DFT results

F-terminated Si(100)-(2×1) (one F per dimer atom), etch step (*Ge)(*Si)SiF2 + HF(g) → (*Ge)SiF3 + *SiH (HF breaking the Si-Si back bond; once the site has reacted with 1 F2; Ge in place of one of the site's Si neighbours), in-plane cell area of 1.18 nm² by rev-vdW-DF2//r²SCAN+rVV10 (remark: not checked against measurements) -> adsorption energy before reaction (negative if bound) -0.29 eV, reaction energy (from the separated reactants to the product) -1.12 eV
amorphous SiO2 with 4.1 OH per nm², etch step (*O)2SiF(OH) + H2O(g) → (*O)SiF(OH)2 + *OH (H2O breaking the Si-O back bond), at a site where one Si atom starts bonded to F at 1.59, O at 1.59, O at 1.61, O at 1.63 Å, 1.45 nm² cell by HSE06-D3(BJ)//r²SCAN+rVV10 (remark: not checked against measurements; one patch of a glass that a learned potential made; one site of one small amorphous model; the reference surface relaxed to a lower form; the surface is metastable, as it has a lower form) -> adsorption energy before reaction (negative if bound) -0.72 eV, reaction energy (from the separated reactants to the product) -0.05 eV, reaction energy (from the separated reactants to the product, at the best site found) -0.47 eV